{"formula": "β-LiAsSe2", "xc": "r2SCAN+rVV10", "magnetization M [μB/atom]": 0.00}
{"formula": "hafnium tin molybdenum telluride HfSnMoTe6", "sg": "P1", "xc": "r2SCAN+rVV10", "cell volume per atom [Å^3/atom]": 30.1}
{"formula": "V2FeIr intermetallic", "sg": "Ama2", "xc": "r²SCAN", "magnetization M [μB/atom]": 0.38}
{"formula": "Ba3Mo2As4", "sg": "F-43m", "xc": "r²SCAN", "magnetization M [μB/atom]": 0.00}
{"formula": "CaF2", "sg": "P4/mmm", "observed": "CaF2 (Fm-3m): formation enthalpy -1228 kJ/mol (298 K)", "xc": "r²SCAN", "E_f [eV atom⁻¹]": -4.00}
{"formula": "barium manganese cobalt silicide BaMnCo8Si4", "sg": "I4/mcm", "xc": "a learned potential, on a structure that the potential relaxed and DFT didn't", "mean atomic volume of the structure optimised with a machine-learned potential and not with DFT [Å^3/atom]": 12.82, "ΔEf with both energy and relaxation from an ML potential instead of DFT [eV atom⁻¹]": -0.279, "MLIP energy above competing phases (MLIP-relaxed structure, no DFT relaxation) [meV per atom]": 120}
{"formula": "SiO2", "sg": "Pnma", "observed": "SiO2 (amorphous): bulk modulus 36 GPa (adiabatic)", "xc": "r²SCAN", "bulk modulus B [GPa]": 45}
{"formula": "nickel silicide Ni3Si2", "sg": "P21/m", "xc": "r²SCAN", "cell volume per atom [Å^3/atom]": 11.2}
{"formula": "Sc2SbS5", "sg": "P-1", "xc": "r2SCAN+rVV10", "calculated density [g/cm3]": 3.43, "energy above the lowest-energy combination of other phases [meV per atom]": 97, "E_coh [eV atom⁻¹]": 4.71}
{"formula": "Sc5Pt2Bi intermetallic", "sg": "C2/c", "xc": "r²SCAN", "bulk modulus B [GPa]": 86}
{"formula": "FePd2", "sg": "Pnma", "xc": "r²SCAN", "cell volume per atom [Å^3/atom]": 14.3}
{"formula": "tantalum arsenide TaAs3", "sg": "C2/m", "xc": "r²SCAN", "calculated density [g/cm3]": 8.97, "energy above the lowest-energy combination of other phases [meV per atom]": 178, "E_coh [eV atom⁻¹]": 4.37, "electronic density of states at the Fermi level N(EF) [per eV per atom]": 0.36}